[HSE06] Au7Pt (I4/mmm, No. 139): density of states within about 0.2 eV of the Fermi energy = 0.292 states/eV per atom